We ran DFT-PBE on B2NP (P3m1) and found that its c13 is 55.30 GPa, its c33 is 642.2 GPa and its c44 is 166.7 GPa.
Experimentally, unstrained PdTe2 (CdI2 type, P-3m1) has a = 4.036, c = 5.128 Å and a density of 8.29 g/cm³ (polycrystal). We ran DFT-PBEsol on 1T-PdTe2 (+0.8% equibiaxial strain in (0001)) and found that its lattice constant a is 4.072 Å, its lattice constant c is 5.018 Å, its crystal density is 8.332 g/cc, its avg. NN distance rNN is 2.704 Å, its shortest center-to-vertex distance in the Te coordination polyhedron is 2.704 Å and its longest center-to-vertex distance in the Te coordination polyhedron is 2.704 Å.